{"compound": "InGaZnO4 (amorphous)", "system": "O atom (bonded to 2 In, 1 Ga and 1 Zn at 1.84 to 2.27 Å), defect-free, melt-quenched sample 4", "method": "HSE06 on r²SCAN geometries", "remark": "such values missed their lab check; a learned potential made the glass", "¹⁷O quadrupole coupling C_Q (eQV_zz/h) [MHz]": -2.92}